Substitutional Cu on the Ga site at the As core of the Lomer edge dislocation in gallium arsenide (GaAs) [F-43m] (Burgers vector 1/2⟨110⟩, line along ⟨110⟩, glide plane (001), core structure: 5/7 ring, one defect per 16.0 Å of line) was studied in HSE06 on r²SCAN geometries (remark: the same calculation in r2SCAN missed its lab check in Si; includes the potential of a charged line, which depends on the cell; the crystal between the cell's cores is strongly sheared), where its binding energy to the dislocation in charge state -2 (positive = attractive) equals 1.37 eV.

Within HSE06 on r²SCAN geometries, interstitial Cu at the perfect screw dislocation in CdTe [F-43m] (Burgers vector 1/2⟨110⟩, line along ⟨110⟩, core structure: shuffle set, in the middle of a six-membered ring, one defect per 18.5 Å of line) (remark: the same calculation in r2SCAN missed its lab check in Si; the core shifts or is rebuilt, so it depends on the defects' spacing) is found to have a binding energy to the dislocation in charge state +1 (positive = attractive) of 0.73 eV.

C on In's site at the In core of the 30° Shockley partial in InP [F-43m] (Burgers vector 1/6⟨112⟩, line along ⟨110⟩, glide plane (111), core structure: glide set, with its core atoms paired along the line, one defect per 16.7 Å of line) was studied in HSE06 on r²SCAN geometries (remark: the same calculation in r2SCAN missed its lab check in Si; includes the potential of a charged line, which depends on the cell), where its dislocation binding energy for a Fermi level 0.83 eV above the valence band maximum, positive if attractive equals 1.69 eV and its dislocation binding energy for a Fermi level 1.33 eV above the valence band maximum, positive if attractive equals 1.46 eV.

Within DFT (PBEsol), substitutional Zn on the Nb site at the 1/2⟨111⟩ screw dislocation in niobium (Nb) [Im-3m] (1/2⟨111⟩ dislocation, line along ⟨111⟩, one defect every 8.5 Å along the dislocation) (remark: the same calculation in r2SCAN missed its lab check in other metals) is found to have an Eb to the dislocation, positive if attractive of 0.10 eV.

Within RPBE on PBEsol geometries, W-site Hf at an edge dislocation with b ∥ ⟨100⟩ in tungsten (W) [Im-3m] (dislocation with b = ⟨100⟩ lying along ⟨011⟩ in the (011) slip plane, defect–image distance 8.9 Å along the line) (remark: the same calculation in r2SCAN missed its lab check) is found to have an Eb to the dislocation, positive if attractive of 1.14 eV.

Within r2SCAN meta-GGA, aluminum replacing carbon at the Shockley partial of 90° character in carbon (C) [Fd-3m] (Burgers vector 1/6⟨112⟩, line along ⟨110⟩, glide plane (111), core structure: glide set, with the double-period reconstruction, one defect per 10.1 Å of line) (remark: this method missed its lab check in Si) is found to have a binding energy to the dislocation in charge state -1 (positive = attractive) of 3.46 eV and a binding energy to the dislocation in charge state 0 (positive = attractive) of 3.53 eV.

Li_i at the 30° Ga-core Shockley partial in gallium phosphide (GaP) [F-43m] (Burgers vector 1/6⟨112⟩, line along ⟨110⟩, glide plane (111), core structure: glide set, with its core atoms paired along the line, one defect per 15.4 Å of line) was studied in HSE06 on r²SCAN geometries (remark: the same calculation in r2SCAN missed its lab check in Si; includes the potential of a charged line, which depends on the cell), where its dislocation binding energy for a Fermi level 0.71 eV above the valence band maximum, positive if attractive equals 0.76 eV and its dislocation binding energy for a Fermi level 1.96 eV above the valence band maximum, positive if attractive equals 0.76 eV.

Within dielectric-dependent r²SCAN hybrid on r²SCAN geometries, In on Ga's site at the threading edge (a-type) dislocation in GaN [P63mc] (Burgers vector 1/3⟨11-20⟩, line along [0001], glide plane (1-100), core structure: 8 ring, one defect per 10.4 Å of line) (remark: the same calculation in r2SCAN missed its lab check in Si; the clean core has a lower form, which was corrected for) is found to have a binding energy to the dislocation in charge state 0 (positive = attractive) of 1.41 eV.